Calculated properties

zircon-type HfSiO4, defect pair of a Si antisite on the Hf site and substitutional F on the O site (Si_Hf–F_O), charge +2, spin 1/2, about C1 symmetry, nucleus: F with 1 Si at 1.64 Å and 1 Hf at 2.47 Å, part of the defect, 2.82 Å from the atom with the most spin
functional: DD-PBE0 on HSE06 geometries
isotropic ¹⁹F hyperfine coupling a: -8.15 MHz
axial ¹⁹F hyperfine coupling b (A∥ = a + 2b): 2.83 MHz
net spin on the atom (in its Voronoi cell): -0.001 electrons

sinoite (Si2N2O), defect pair of an O antisite on the N site and substitutional F on the O site (O_N–F_O), charge +1, spin 1/2, about C1 symmetry, nucleus: F with 1 Si at 1.66 Å, part of the defect, 2.15 Å from the atom with the most spin
functional: r²SCAN on HSE06 geometries
remark: this charge is never the stable one; in a test radical the isotropic part was over 25% off the all-electron value
isotropic ¹⁹F hyperfine coupling a: 1012 MHz
axial ¹⁹F hyperfine coupling b (A∥ = a + 2b): 144 MHz